First-principles data

compound; space group; system; method; bulk modulus K [GPa]
rhombohedral I4 Pb1 Zn1; R-3m, no. 166; -; PBE+D3(BJ); 16
Li5ClBr4; I4/mmm; -; PBEsol+D3; 32
ZrVTi2Ge2Si6; C2; -; PET-OMat-S (machine-learned potential); 134
trigonal TiSiO4 (titanium orthosilicate); P-3m1, no. 164; -; PBEsol; 115
MgCr4Te8; R-3m; -; MACE-MPA-0 (machine-learned potential); 32
cubic Au1 Sc1 Zn2; Fm-3m, no. 225; -; vdW-DF-cx; 114
Ruddlesden-Popper Ba2ZrO4; I4/mmm, no. 139; -; PBE; 106
monoclinic As1 I4 Li1; C2/m, no. 12; -; PET-OMAD-S+D3(BJ) (machine-learned potential); 23
trigonal Br1 I1 Sn1; P3m1, no. 156; keeping the PbBrI lattice; LDA; 16
trigonal Cd1 Mg1 O6 Zn4; P3m1, no. 156; -; MACE-MPA-0 (machine-learned potential); 115
tetragonal Ag1 O6 Si2 Y1; P4/mmm, no. 123; at 4 GPa; PET-OMat-S (machine-learned potential); 242
hexagonal Ag9 Bi2 In1; P-6m2, no. 187; -; PET-OMAD-S (machine-learned potential); 84